Within r²SCAN+rVV10, the removal of one surface atom as H2O(g) on reconstructed fluorinated wurtzite ZnO(10$\bar{1}$0) surface bearing F, after adsorption of 1.5 HF molecules per nm² (1.34 nm² cell) (remark: not checked against measurements; a rebuilt layer, which a real surface needn't reach; an upper bound) is found to have a removal energy at the easiest site found, with any ligands taken from the surface of 1.98 eV.
Within r2SCAN meta-GGA, an O atom (bonded to 3 Zn; 3.44 Å from the defect) at interstitial H (charge -1; as a hydroxyl; nearest metals Ga at 2.3 Å, Zn at 2.5 Å, Ga at 2.7 Å, Zn at 2.8 Å and Ga at 2.9 Å) in amorphous Ga-Zn-O with Ga:Zn = 2:1 (remark: such values missed their lab check; a learned potential made the glass; metals trap two of the electrons) is found to have a ¹⁷O C_Q of 5.59 MHz and a quadrupolar asymmetry parameter η$_Q$ of 0.57.
The band of the bend of OH bonded to Si (mixed with the Si-O stretch of OH bonded to Si; the lower in wavenumber of 2 such; 2 modes per cell) at the reacting site after the step O-H* + SiMe3Cl → O-SiMe3* + HCl on amorphous SiO$_2$ with a surface OH density of 4.1 nm⁻² (1.5 nm² cell) was studied in DFT (PBEsol) (remark: such values missed their lab check in r2SCAN+rVV10; one small patch, and a learned potential made the glass; the product may have lower forms), where its intensity-weighted centroid of the harmonic frequencies equals 911 cm-1.
The germanium-zirconium pair ($\mathrm{Ge_{Al}}$–$\mathrm{Zr_{Al}}$) in corundum (alumina) (charge +1, spin 1/2, about C3 symmetry) was studied in HSE06 hybrid DFT (remark: this charge is never the stable one), where its total net spin on aluminum atoms equals 0.02 electrons, its total net spin on germanium atoms equals 0.38 electrons, its total net spin on oxygen atoms equals 0.55 electrons and its total net spin on zirconium atoms equals 0.06 electrons.
Randomly distributed Mo_Ru substitutional defects in hexagonal ruthenium (P6$_3$/mmc) (3.1 per 100 lattice sites) was studied in LDA on PBEsol geometries, where its DOS at E$_F$ equals 0.83 states/(eV atom).
The arsenic-hydrogen pair ($\mathrm{As_{Ga}}$–$\mathrm{H_{i}}$) in zinc-blende gallium arsenide (charge +1, C3v symmetry, local vibrational mode: the highest of 2, mainly a stretch of As-H) was studied in r2SCAN meta-GGA, where its harmonic vibrational wavenumber equals 2106 cm-1, its ω$_{harm}$ (64-site cell, 1 k-point) equals 2083 cm-1 and its wavenumber ν̃ in the harmonic approximation for ²H on the defect's H site equals 1498 cm-1.
Within B3LYP-D4/C-PCM, the first transition state in the aqueous oxidation of the Si-H bond of Si(OSiH3)3-H (a cluster model of silicon's native oxide) by H2SO5 (3 further explicit waters, etchant at 1 mol/L, its parts already together, multistep oxidation; at this point: Si-O forms and 2 H transfers) (remark: a structure keeps a stray imaginary mode) is found to have a distance between the central Si and the leaving H of 1.456 Å, an unsigned wavenumber of the imaginary mode of 340 cm-1, a Si···O distance for the bond being formed of 2.236 Å and a ∠(forming bond, bond to LG) of 80 °.
Within HSE06 hybrid DFT, the aluminum-hydrogen pair ($\mathrm{Al_{Hf}}$–$\mathrm{H_{i}}$) in orthorhombic hafnium oxide (Pca2$_1$) (charge -1, spin 1/2, about C1 symmetry, nucleus: Hf with 7 O at 2.03 to 2.27 Å, 5.91 Å from the atom with the most spin) (remark: hardly checked against measurements for such a metal; this charge is never the stable one; the electron may be partly the host's own; the orbital term is left out, and may be large; the isotropic part lacks core polarization) is found to have a Hf-177 isotropic HFCC of 13.3 MHz and an axial part (A∥ − A$_{iso}$)/2 of the ¹⁷⁷Hf hyperfine tensor of 0.38 MHz.
one additional He atom incorporated in an amorphous WSi$_2$ matrix (in one cell, at the highest saddle of the easiest endless path, with nearby atoms W 2.05, Si 2.21, Si 2.36 Å away) was studied in r2SCAN meta-GGA (remark: a learned potential made the glass), where its Bader atomic charge q(He) equals -0.12 e, its approximate partial molar volume of helium (per atom) equals 6.8 Å^3 and its largest single-atom displacement in the host matrix (species: Si) equals 1.31 Å.
Within HSE06 on r²SCAN geometries, an O atom (bonded to 3 Ga; 2.65 Å from the defect) at interstitial H (charge -1; as H on metal; nearest metals Ga at 1.6 Å, Ga at 2.5 Å, Ga at 3.0 Å, Ga at 3.2 Å and Ga at 3.3 Å) in Ga$_2$O$_3$ (amorphous) (remark: such values missed their lab check; a learned potential made the glass; usually not the lowest form at this charge; includes a lasting rearrangement of the glass) is found to have a ¹⁷O C_Q of 5.08 MHz.
Within r2SCAN meta-GGA, InAlP2 (P-4m2) with Be on 3.12% of the Al sites (3.4×10²⁰ cm⁻³) (ordered alloy, periodic array of neutral dopants, at the undoped r2SCAN lattice, no spin-orbit coupling) (remark: not checked against measurements) is found to have a change in VBM energy due to doping, with the host atom cores as reference of 0.047 eV, a fraction of spectral weight preserved at the valence band edge of 98 %, a projection of the VBM state onto Be of 0.3 %, a CBM shift upon doping, with host-core alignment of 0.033 eV, a Bloch spectral weight of the CB edge of 100 % and a Be-projected weight of the conduction-band edge of 0.2 %.
Within PBEsol (partly with r²SCAN force constants) + T-matrix and Boltzmann transport, a cerium-for-indium substitution ($\mathrm{Ce_{In}}$) in rhombohedral indium gallium zinc oxide (R3m) (ordered model, charge +1, no free-carrier scattering, 1e20 defects/cm³, averaged over directions) (remark: the same calculation in r2SCAN missed its lab check on dopants that give free carriers; the defect's scattering is probably a little low; the real, disordered material conducts heat much less well) is found to have a κ$_L$ at 200 K of 35.4 W/(m·K), a κ$_L$ at 400 K of 15.0 W/(m·K) and a κ$_L$ at 600 K of 9.60 W/(m·K).
Within collision-limit rate theory on ωB97M-V//ωB97X-D3(BJ), the gas-phase protolysis HfH2I2 + H2 → HfH3I + HI (remark: this method missed its lab check on rates; no saddle was found, and the real rate may be far lower) is found to have a log₁₀ of the upper-bound fraction of reactive collisions at 100 °C (infinite-pressure limit) of -25.3, a log₁₀ of the upper-bound fraction of reactive collisions at 200 °C (infinite-pressure limit) of -19.8, a log₁₀ of the upper-bound fraction of reactive collisions at 300 °C (infinite-pressure limit) of -16.3 and a log₁₀ of the upper-bound fraction of reactive collisions at 400 °C (infinite-pressure limit) of -13.8.
The beryllium-zinc pair ($\mathrm{Be_{Ga}}$–$\mathrm{Zn_{Ga}}$) in wurtzite gallium nitride (P6$_3$mc) (net spin 1 μB at charge -1 and 0 μB at charge -2) was studied in DD-r²SCAN (remark: the pair isn't bound at some charges; such values missed their lab check), where its emission FWHM at 0 K for electron capture in charge state -1 equals 0.47 eV and its FWHM at 0 K of the luminescence from hole capture by a centre of charge -2 equals 0.32 eV.
A surface W atom (bonded to O and 10 W, and to O of the adsorbate; 1.2 Å below the adsorbate-free surface's top heavy atom; one of 2 alike) beside reacted HCOOH (split into CH2O (on W) and O (on W)) on O-covered W(110) (0.50 ML, threefold sites, 2×1) (coverage 0.88 per nm²) was studied in r²SCAN ΔSCF on r²SCAN+rVV10 geometries (remark: its lab check passed, but had no case like this; other products may be lower), where its W 4f7/2 BE (vs. E$_F$, one-point calibration to experiment) equals 31.71 eV, its W 4f7/2 binding energy shift relative to the substrate peak equals 0.32 eV, its W 4f7/2 CLS in the initial-state approximation, relative to the substrate peak equals 0.42 eV and its W 4f7/2 XPS shift due to final-state effects, measured from the substrate's own peak equals -0.10 eV.
B substitution for Si at the (103)[010] symmetric tilt GB in C11b-type WSi$_2$ (one solute atom per 1.00 nm²) was studied in RPBE (remark: not checked against measurements), where its solute binding energy at the most stable site relative to a substitutional site in bulk WSi$_2$, negative if bound equals -0.20 eV.
Within PBEsol ΔSCF on r²SCAN+rVV10 geometries, a C atom (in CH3N; bonded to 3 H and N) of the adsorbed product of the step NMe2* → NMe* + CH3* (earlier: NMe2 is adsorbed alone) on pristine copper (111) substrate (coverage 1.14 per nm²) (remark: its lab check passed, but had no case like this; the product may have lower forms) is found to have a C 1s BE (vs. E$_F$, one-point calibration to experiment) of 284.94 eV.
Within DD-PBE0 on HSE06 geometries, the scandium-strontium pair ($\mathrm{Sc_{Hf}}$–$\mathrm{Sr_{Hf}}$) in HZO (Pc) (polar orthorhombic phase, Hf and Zr in alternate (001) planes, charge 0, spin 1/2, about C1 symmetry, nucleus: Zr with 7 O at 2.01 to 2.29 Å, 4.04 Å from the atom with the most spin) (remark: a lower, rearranged state exists) is found to have a quadrupole interaction constant eQV_zz/h for zirconium-91 of 24.5 MHz and a ∫(ρ↑ − ρ↓) dV over the atom's Voronoi cell of 0.009 electrons.
The reaction SiH3* + H* → SiH2* + H2(g) (elimination from an adsorbed fragment; the group's H leaves with the other site's H) at an atom of a step's edge and a top atom bonded to it (C-SiH3 and Si-H) on H-covered 4H-SiC(0001) with bilayer steps, apart from the reacting sites (2.62 nm² cell) was studied in transition-state theory on ωB97M-V//r²SCAN+rVV10 with a CCSD(T) cluster correction (remark: not checked against measurements), where its log10(k/s⁻¹) from the start of the reaction path at 1100 °C equals 1.0, its log10(k/s⁻¹) from the start of the reaction path at 1350 °C equals 3.0 and its log10(k/s⁻¹) from the start of the reaction path at 1600 °C equals 4.4.
an additional palladium atom in the amorphous Ta$_{50}$C$_{25}$N$_{25}$ matrix (relaxed from the largest voids, mean over sites) was studied in PBEsol on r²SCAN geometries (remark: not checked against measurements; a learned potential made the glass; the glass settled further at some sites), where its heat of solution relative to bulk Pd equals 0.17 eV.
The band of the antisymmetric Hf-N stretch of N bonded to two C and Hf (mixed with the rock of CH3 bonded to N; skeletal bend at N bonded to two C and Hf; 2 modes per cell) at the reacting site after the step O-H* + Hf(NMe2)4 → O-Hf(NMe2)3* + HNMe2 on AlN(10$\bar{1}$0) passivated with one OH group on every outermost Al and one H atom on every outermost N (0.9 nm² cell) was studied in DFT (PBEsol) (remark: not checked against measurements; the product may have lower forms), where its IR intensity per cell with the field normal to the surface equals 2.3 km/mol.
The reaction AsH2C(CH3)3(g) → AsHC(CH3)3* + H* (dissociative adsorption) at the two atoms of one dimer (bare Ge and bare Ge) on Ge(001)-(2×1):Cl surface, apart from the reacting sites (2.56 nm² cell) was studied in transition-state theory on r²SCAN+rVV10 (remark: this method missed its lab check on barriers), where its lg(k/s⁻¹), adsorbed state → TS, at 300 °C equals 5.1, its lg(k/s⁻¹), adsorbed state → TS, at 400 °C equals 6.3 and its lg(k/s⁻¹), adsorbed state → TS, at 500 °C equals 7.1.
Sb_Ti in Ti$_5$Si$_3$(0001) (Si/Ti-terminated, site depth 5.1 Å) was studied in rev-vdW-DF2, where its Sb z-coordinate relative to the top atoms of the clean slab (positive towards vacuum) equals -5.11 Å, its Sb displacement from the ideal lattice site equals 0.13 Å, its shortest Sb–Si distance equals 2.75 Å, its shortest Sb–Ti distance equals 3.00 Å, its Bader net atomic charge Q(Sb) equals -0.55 e and its largest atomic displacement in the host lattice equals 0.35 Å.
GeH$_4$ on an otherwise clean Ti(0001) surface (coverage 0.84 per nm², reacted: split into GeH (on Ti) and 3 × H (on Ti), 3 Ge-H bonds opened) was studied in vdW-DF2 (remark: the same calculation in r2SCAN+rVV10 missed its lab check), where its reactive adsorption energy relative to the gas-phase molecule (negative = exothermic) equals -4.56 eV.
An ordered monolayer of the phosphonic acid C10H6F17O3P (R-PO(OH)2 → RPO3H* + ½ H2, R = 1H,1H,2H,2H-perfluorodecyl) on pristine (111) facet of Al was studied in optB88-vdW on rev-vdW-DF2 geometries (remark: not checked against measurements; a thicker slab binds a little more weakly; a small difference, which magnifies errors), where its reaction energy per additional molecule as coverage goes from 2.42 to 2.90 nm⁻² (negative if favourable) equals -4.2 eV and its reaction energy per additional molecule as coverage goes from 2.90 to 3.63 nm⁻² (negative if favourable) equals -3.2 eV.
A Cl atom (in Cl4Si2; bonded to Si, and to Si of the surface; Cl-Si 2.22 Å, Cl-surface Si 2.33 Å) of reacted Si2Cl6 (split into Cl4Si2 (on N and Si) and 2 × Cl (on Si)) on β-Si$_3$N$_4$ (0001) surface without adsorbates (coverage 0.67 per nm²) was studied in HSE06 ΔSCF on r²SCAN+rVV10 geometries (remark: its lab check passed, but had no case like this; the surface is metastable, as it has a lower form; other products may be lower), where its BE(Cl 2p3/2) relative to E$_{vac}$ of the surface prior to adsorption (single-line experimental calibration) equals 206.04 eV.
A rhodium-for-calcium substitution ($\mathrm{Rh_{Ca}}$) in cubic calcium fluoride (Fm$\bar{3}$m) was studied in G0W0 from r²SCAN + r²SCAN relaxation energies (remark: less sure for a partly filled d or f shell; an unsure finite-size correction; the carriers may be the host's own; a charge may not be stable; the host's gap may be too narrow; not converged with the cell's size; not checked against measurements), where its (3+/2+) CTL above the VBM equals 1.81 eV.
Within RPBE on rescaled r²SCAN geometries, O at a vacancy trap on the W sublattice of cubic tungsten mononitride (Pm$\bar{3}$m) (O next to 3 W, host N displaced off the lattice sites) (remark: not checked against measurements; the lowest interstitial has a host atom off its site, which may take a high barrier to reach; in the undisturbed crystal it would dissolve less, bind to vacancies much more strongly and perhaps move faster) is found to have a vacancy trapping energy of interstitial oxygen neglecting zero-point energy (positive when trapping is favorable) of 2.43 eV and a zero-point-corrected vacancy binding energy E$_{bind}$ of interstitial O (ZPE from r2SCAN, positive when binding is favorable) of 2.43 eV.
Within DD-RSH-CAM, a lithium-for-antimony substitution ($\mathrm{Li_{Sb}}$) in tellurantimony (antimony telluride) (remark: a further charge may be stable; this method missed its lab check) is found to have a maximum stable charge state, q$_{max}$ of 0.00 e and a minimum stable charge state of -2 e.
Within TASK, interstitial H near the interface of orthorhombic Hf0.5Zr0.5O2(100) on amorphous Al2O3 (3.5 Å into the amorphous Al2O3 from interface 1, bonded to 1 O at charge +1, bonded to 2 Al at charge -1) (remark: one site in one model; its depth differs with its charge; the same calculation in HSE06 missed its lab check) is found to have a spacing of the (q/q−1) and (q+1/q) charge transition levels, U_eff = ε(q/q−1) − ε(q+1/q), at q = 0 of -3.58 eV.
Within LAK on r²SCAN geometries, an In atom (neighbours O at 2.06, 2.09, 2.14, 2.16 and 2.40 Å; nearest metal Zn at 3.26 Å; 3.02 Å from the defect) at interstitial H (charge +1; as a hydroxyl; nearest metals Zn at 2.6 Å, In at 2.7 Å, In at 3.0 Å, In at 3.0 Å and In at 3.0 Å) in a-In–Ga–Zn–O with cation ratio In:Ga:Zn = 2:1:1 (remark: such values missed their lab check, which had only other elements; a learned potential made the glass; includes a lasting rearrangement of the glass) is found to have a nuclear quadrupole interaction constant C_Q(¹¹⁵In) of 168 MHz and a quadrupolar asymmetry parameter η$_Q$ of 0.35.
the vapor-phase conversion of TaH(CH$_3$)$_2$Cl$_2$ and BH$_3$ into TaH$_2$(CH$_3$)Cl$_2$ and BH$_2$CH$_3$ by exchange of ligands was studied in transition-state theory with Eckart tunneling on PBE0-D3(BJ)//ωB97X-D3(BJ) (remark: not checked against measurements; in ωB97M-V at 300 °C it's limited by collisions, so only an upper bound; overstated, as the saddle lies below the reactants; the pair may be trapped as a complex), where its log10 k$_{HPL}$ at 100 °C (k in cm³/molecule/s) equals -9.2, its log10 k$_{HPL}$ at 200 °C (k in cm³/molecule/s) equals -9.2, its log10 k$_{HPL}$ at 300 °C (k in cm³/molecule/s) equals -9.1 and its log10 k$_{HPL}$ at 400 °C (k in cm³/molecule/s) equals -9.1.